* BaPbTi2O6 in Pmm2: DFT-PBE (remark: doubtful) electron band mass 0.86 m₀